[DFT (PBE)] Sc2SnTe4, two-dimensional structure: ionization potential = 5.15 eV
[PET-MAD-S 1.6 (machine-learned potential)] Hf3Si3As8 (Imm2, orthorhombic): lowest optical phonon frequency at Γ (imaginary shown as negative) = 31.02 cm⁻¹
[EAM (force field)] PdAu (R-3m), -1.2% uniaxial strain along [1-100]: strain energy = 0.724 meV atom⁻¹, uniaxial stress (+ tensile, − compressive) = -1.222 GPa
[r2SCAN meta-GGA] Ti2ZrBa3O9 (Cmm2, orthorhombic), +0.8% biaxial strain in the (100) plane: length of lattice vector a = 5.694 Å, b-axis length = 17.30 Å, unit-cell parameter c = 4.204 Å, crystal density = 5.957 g/cm3, average nearest-neighbour interatomic distance = 2.122 Å, minimum first-shell distance around Zr = 2.082 Å
[DFT (PBEsol)] LiNa5F6 (C2/m, monoclinic), -0.5% uniaxial strain along [100]: mean atomic volume = 11.7 Å^3/atom
[DFT-LDA] SnMgO2 (P4mm, tetragonal): mean atomic volume = 16.7 Å^3/atom
[DFT (PBE)] ordered Hg0.25Mg0.75S (P3m1, trigonal): ΘD (elastic) = 264.6 K
[PBE+D3(BJ)] ScAuSTe (R3m, rhombohedral), on the lattice of AuAlSTe: average nearest-neighbour interatomic distance = 2.505 Å, mean first-shell distance at the Sc site = 2.385 Å
[optB88-vdW] SnO (Pmn21): incompressibility = 16 GPa; vs experiment: SnO (P4/nmm): bulk modulus 35 GPa
[PBE+U] Fe2Bi2Cs2O7 (P-3m1, trigonal): length of lattice vector a = 6.123 Å, unit-cell parameter c = 9.127 Å
[HSEsol] NbMn2TiO8 (Cmmm, orthorhombic) (remark: not the ground state): theoretical Eg = 0.00 eV
[TPSS] LaKSiS4 (P2_1/m, monoclinic), +1.2% biaxial strain in the (001) plane: theoretical minimum direct band gap = 2.965 eV
[DFT-LDA] NbLiO3 (Pm-3m, cubic): theoretical minimum direct band gap = 2.460 eV; vs experiment: NbLiO3 (R3c): smallest direct gap 3.8 eV (single crystal, optical absorption)
[MACE-MPA-0 (machine-learned potential)] SrZrO2Te (P4/mmm): Voigt–Reuss–Hill shear modulus = 36.20 GPa, Young's modulus (Voigt–Reuss–Hill average) = 95.85 GPa, C11 = 188.2 GPa, C12 = 98.30 GPa, C13 = 25.68 GPa, C33 = 160.6 GPa
[DFT (PBE)] Sn2PbBaO6 (Pmm2, orthorhombic): mean atomic volume = 14.5 Å^3/atom
[PET-OMat-S (machine-learned potential)] HfCrN2 (P-6m2): ΔHf = -0.85 eV per atom